DFT results

Formula & Symmetry & Case & Method & Remark & Electron effective mass m* [m0] & experiment \\
\hline
GaAlB$_{2}$N$_{4}$ & P$\bar{6}$m2 & - & LDA & - & 0.75 & - \\
Ba$_{3}$TiSn$_{2}$O$_{9}$ & P$\bar{3}$m1 & - & GGA-PBE & - & 0.35 & - \\
ilmenite LiNbO$_{3}$ & - & - & revPBE & doubtful & 2.54 & - \\
RbYCdN$_{2}$ & Ima2 & - & revTPSS & - & 0.28 & - \\
HfSi$_{4}$C$_{5}$ & I$\bar{4}$m2 & - & GGA-PBEsol & - & 0.29 & - \\
8H-SiC & P6$_{3}$mc & -1.5% uniaxial strain along [11-20] & optB88-vdW & - & 0.39 & unstrained SiC (phase not stated): electron mass 0.6 m_e (mean value) \\
defect chalcopyrite HgGa$_{2}$S$_{4}$ & - & - & PBE+D3(BJ) & - & 0.20 & - \\
orthorhombic SrH$_{2}$ & - & -1.2% biaxial strain in the (001) plane & GGA-PBE & - & 0.60 & - \\
alpha-B & R-3m & -1.6% biaxial strain in the (10-10) plane & LDA & - & 2.27 & unstrained B (β-rhombohedral, R-3m): electron mass 4.5 m_e \\
alpha-WSnO$_{4}$ & - & -2.4% biaxial strain in the (010) plane & GGA-PBEsol & - & 0.91 & - \\
ScPb2NbO6 & Pmm2 & -4.5% biaxial strain in the (010) plane, other dimensions held & r²SCAN & doubtful & 1.05 & - \\
Sr$_{2}$MgWO$_{6}$ & P4/mcc & - & r²SCAN & doubtful & 1.36 & - \\
MgScLuO$_{4}$ & I4mm & - & GGA-PBE & - & 0.81 & - \\
SnGe$_{4}$Si$_{7}$ & Cm & +2.25% uniaxial strain along [010] & GGA-PBE & - & 0.13 & - \\
GeSiN2O & P21 & +3% biaxial strain in the (100) plane & GGA-PBEsol & - & 0.46 & - \\
GeSi$_{3}$O$_{8}$ & Cmmm & -1.6% biaxial strain in the (001) plane & LDA & - & 0.51 & - \\